Calculated properties

Crystal & Symmetry & Theory & Result \\
\hline
Li3Pt2Ge2 & R-3m & r²SCAN & resistivity times mean free path along worst axis 25.9 ×10⁻¹⁶ Ω m² \\
CdAg2SiTe3Se & Cm & r2SCAN+rVV10 & field gradient Vzz (Ag) -3.45 ×10²¹ V/m²; field gradient's asymmetry (Ag) 0.37; field gradient Vzz (Cd) 6.73 ×10²¹ V/m²; field gradient's asymmetry (Cd) 0.24; field gradient Vzz (Si) 0.21 ×10²¹ V/m²; field gradient's asymmetry (Si) 0.56 \\